ThOs2B2 [Fddd] was studied in DFT-r2SCAN, where its volume per atom equals 15.2 Å^3/atom.
Within DFT-r2SCAN, LiSiB [P63mc] is found to have a calculated density of 2.45 g/cm³, a formation energy with respect to competing phases of 110 meV/atom and an E_coh of 4.25 eV per atom.
Rh2O3(II)-type In2O3 was studied in DFT-HSE06, where its calculated VBM–CBM gap equals 2.54 eV. As measured, In2O3 (bixbyite, Ia-3) has an optical gap of 3.71 eV.
Within DFT-HSE06, BaTa2O6 [P-31m] is found to have a net magnetic moment μ of 0.00 Bohr magnetons per atom.
Within DFT-HSE06, Bi2TiO5 [Cmc21] is found to have a calculated E_g (direct) of 3.92 eV.
Pt5ZnGa2 [Cmmm] was studied in DFT-r2SCAN, where its bulk modulus K equals 218 GPa.
Within DFT-r2SCAN, Ca5Al2 [#72] is found to have a formation enthalpy of -0.17 eV per atom.
Within DFT-r2SCAN, behierite (TaBO4) is found to have a net magnetic moment μ of 0.00 Bohr magnetons per atom.
Within DFT-r2SCAN, SrAuO2 [#12] is found to have a G of 34.8 GPa and a Young's modulus E of 93 GPa.
Within AMSET (on r2SCAN's bands), PdSe [#135] is found to have a μ_n in the cell of 1099.0 cm²/(V s) and a hole mobility μ_p in the solar cell of 73.2 cm²/(V s).
K5AgI4 [I4/mmm] was studied in DFT-r2SCAN, where its G equals 6 GPa and its Young's modulus E equals 16 GPa.
Within r2SCAN+rVV10, Rb2NaAlO3 [#2] is found to have a calculated density of 3.76 g/cm³, a formation energy with respect to competing phases of 33 meV/atom and an E_coh of 4.33 eV per atom.